First-principles data

We ran transition-state theory on HSE06-D3(BJ)//r2SCAN+rVV10 on the reaction O-H* + MoCp2H2 → O-MoH2(C5H5)* + CpH (MoCp2H2 = bis(cyclopentadienyl)dihydridomolybdenum) on methylated a-SiO$_{2}$ slab modeling SiOCH, bearing 2.8 Si-CH$_{3}$ groups and 1.4 OH groups per nm² (supercell area 1.45 nm², p$_{gas}$ = 10 Pa) (remark: not checked against measurements; one patch of a glass that a learned potential made; the slab may have a lower form) and found that its E$_{a}$,des of the gaseous product at 250 °C (Arrhenius) is 1.23 eV and its log10[k$_{des}$(product) (s⁻¹)] at 250 °C is 7.2.

We ran transition-state theory on optB88-vdW//r2SCAN+rVV10 on the reaction O-H* + Ru(EtCp)(NC4H4) → O-Ru(EtCp)* + pyrrole (Ru(EtCp)(NC4H4) = (ethylcyclopentadienyl)(pyrrolyl)ruthenium) on OH- and NH-terminated β-Si$_{3}$N$_{4}$(0001) (6.0 OH/nm², 6.0 NH/nm²) (supercell area 1.50 nm², p$_{gas}$ = 10 Pa) (remark: not checked against measurements; the slab has a lower form) and found that its E$_{a}$,des of the gaseous product at 250 °C (Arrhenius) is 1.01 eV and its log10[k$_{des}$(product) (s⁻¹)] at 250 °C is 7.9.